First-principles data

| Compound | System | Method | Remark | Transition level above valence band of amorphous HfO2 (+1/0) [eV] | Transition level above valence band of amorphous HfO2 (0/-1) [eV] |
|---|---|---|---|---|---|
| an O vacancy near the interface of amorphous HfO2 on amorphous Al2O3 | 0.5 Å into the amorphous HfO2 from interface 2, at a site bonded to 1 Al + 3 Hf | r²SCAN | one site in one model; a metastable level in HSE06; the same calculation in HSE06 missed its lab check | 2.73 | 3.91 |